Computed values

Task: estimate the DFT (r2SCAN) result for Sr3CaRu2H12 [P-4m2, no. 115].
Answer: density 4.08 g/cm3, energy relative to competing phases 7 meV/atom and E_coh 3.37 eV per atom

Task: estimate the r2SCAN+rVV10 result for GaCrMoTe4 [P3m1, no. 156].
Answer: density 6.62 g/cm3, energy relative to competing phases 73 meV/atom, E_coh 3.57 eV per atom and density of states at the Fermi level 0.26 per eV per atom